Computed values

dried a-SiO2 slab with a free OH coverage of 1.4 nm⁻² and strained Si exposed at the surface, surface O atom (bonded to 2 Si, and to Si of the adsorbate; 0.7 Å below the adsorbate-free surface's top heavy atom) beside intact adsorbed Si(nPr)(OMe)3, 0.69 nm⁻² coverage; r²SCAN+rVV10 (remark: one small patch, and a learned potential made the glass; the surface is metastable, as it has a lower form); shortest O–Si bond length: 1.70 Å; longest O–Si bond length: 1.97 Å; oxygen–silicon bond distance to the adsorbate: 1.70 Å
bare amorphous InGaZnO4, surface O atom (bonded to 2 Si of the adsorbate; 0.7 Å above the adsorbate-free surface's top heavy atom) beside reacted Si2H6 (split into H3OSi (with O from the slab, with no bond to the surface) and SiH3 (on O)), coverage 0.86 per nm²; r²SCAN+rVV10 (remark: one small patch, and a learned potential made the glass; other products may be lower); length of the shortest oxygen–silicon bond to the adsorbate: 1.63 Å; distance from O to its farthest bonded Si neighbour in the adsorbate: 1.64 Å
amorphous Si2N2O with 1.7 NH2, 3.4 OH and 3.4 NH per nm², surface O atom (bonded to 2 Si; 2.8 Å below the surface's top heavy atom; one of 5 alike); r²SCAN+rVV10 (remark: one small patch, and a learned potential made the glass; the surface is metastable, as it has a lower form); shortest O–Si bond length: 1.64 Å; longest O–Si bond length: 1.66 Å
Si(100)-(2×1), with one OH and one H on each dimer, and every OH on the same side of the row, O atom (bonded to 2 Si of the surface) of reacted MeSO3H (split into CH4O2S (with no bond to the surface) and O (on Si)), coverage 0.85 per nm²; r²SCAN+rVV10 (remark: other products may be lower); distance from O to the nearest surface Si atom: 1.65 Å; length of the longest bond from oxygen to surface silicon: 1.66 Å; vertical distance above the highest heavy atom of the adsorbate-free surface: -0.9 Å